Compound & Space group & Case & Functional & Remark & Result \\
\hline
Mg1 Se2 Zn1 & P$\bar{4}$m2, no. 115 & Rh substitutional on Mg (Rh$_{Mg}$), an ordered alloy & r2SCAN+rVV10 with HSE06 band edges & less sure for a partly filled d or f shell; the host's gap may be too narrow & trap level E$_t$ − E$_v$ (+/0) 0.80 eV; trap depth E$_c$ − E$_t$ (+/0) 2.15 eV; trap level E$_t$ − E$_v$ (0/-) 2.33 eV; trap depth E$_c$ − E$_t$ (0/-) 0.61 eV \\
tetragonal rutile tin(IV) oxide & - & Al–Ta defect pair (Al$_{Sn}$–Ta$_{Sn}$), in its lowest form at each charge & HSEsol & not checked against measurements & trap level E$_t$ − E$_v$ (+/0) 0.30 eV; dε(+1/0)/dP, referenced to the VBM -6 meV/GPa; linear pressure coefficient of E$_{CBM}$ − ε(+1/0) 59 meV/GPa \\
zinc-blende SiGe & - & Ag substitutional on Si (Ag$_{Si}$), an ordered alloy, net spin 1 μB at charge 0 and 2 μB at charge -1 & HISS & the spin is unsure; this method missed its lab check & trap level E$_t$ − E$_v$ (0/-) 0.64 eV; trap depth E$_c$ − E$_t$ (0/-) 0.71 eV \\
4H-carborundum & P6$_3$mc, no. 186 & Al substitutional on C (Al$_{C}$), on the quasi-cubic site of C, net spin 1 μB at charge +4 and 2 μB at charge +3 & DD-r2SCAN & it has rearranged away from the named sites; the spin is unsure & trap level E$_t$ − E$_v$ (4+/3+) 0.48 eV; trap depth E$_c$ − E$_t$ (4+/3+) 3.03 eV \\